RuH(PF₂)₂(PF₃)₂(ads) → RuH(PF₂)(PF₃)₂(ads) + PF₂(ads) on Ru(0001) was studied in harmonic transition-state theory on RPBE//rev-vdW-DF2 (remark: a bond is so stretched that an adsorbate may be little more than its pieces; the saddle has no imaginary mode on a rigid slab; the path may not begin at the reactant's pose), where its log10 of the forward rate constant in s⁻¹ (200 °C) equals 11.1, its log10 of the forward rate constant in s⁻¹ (300 °C) equals 11.3 and its log10 of the forward rate constant in s⁻¹ (400 °C) equals 11.5. the dissociation of adsorbed MoO(OH)I₂ into adsorbed MoO₂I₂ and H on Mo(110) was studied in harmonic transition-state theory on rev-vdW-DF2 (remark: this method missed its lab check on barriers), where its log10 of the forward rate constant in s⁻¹ (200 °C) equals 8.3, its log10 of the forward rate constant in s⁻¹ (300 °C) equals 9.1, its log10 of the forward rate constant in s⁻¹ (400 °C) equals 9.6 and its log10 of the backward rate constant in s⁻¹ (300 °C, per site at unit coverages) equals -0.8. the reaction Al(Me-amd)* → Al* + Me-amd* on Ir(111) (Me-amd: N,N'-dimethylacetamidinate) was studied in harmonic transition-state theory on optB88-vdW//rev-vdW-DF2 (remark: the same calculation in rev-vdW-DF2 missed its lab check on barriers), where its log10 of the forward rate constant in s⁻¹ (200 °C) equals 0.9, its log10 of the forward rate constant in s⁻¹ (300 °C) equals 2.5, its log10 of the forward rate constant in s⁻¹ (400 °C) equals 3.6 and its log10 of the backward rate constant in s⁻¹ (300 °C, per site at unit coverages) equals 9.4. Within harmonic transition-state theory on rev-vdW-DF2, CH₂CHC(O)CHCCHC(ads) → CH₂CHCO(ads) + CHCCHC(ads) on Rh(111) (remark: this method missed its lab check on barriers) is found to have a log10 of the forward rate constant in s⁻¹ (200 °C) of 2.9, a log10 of the forward rate constant in s⁻¹ (300 °C) of 4.7, a log10 of the forward rate constant in s⁻¹ (400 °C) of 6.0 and a log10 of the backward rate constant in s⁻¹ (300 °C, per site at unit coverages) of 5.4. Within harmonic transition-state theory on optB88-vdW//rev-vdW-DF2, the reaction MoO2Cl2* + Si* → MoO2Cl* + SiCl* on Si-terminated hexagonal MoSi2(10-11) (remark: the same calculation in rev-vdW-DF2 missed its lab check on barriers) is found to have a log10 of the forward rate constant in s⁻¹ (200 °C, per site at unit coverages) of 3.0, a log10 of the forward rate constant in s⁻¹ (300 °C, per site at unit coverages) of 4.7, a log10 of the forward rate constant in s⁻¹ (400 °C, per site at unit coverages) of 5.9 and a log10 of the backward rate constant in s⁻¹ (300 °C, per site at unit coverages) of 1.5.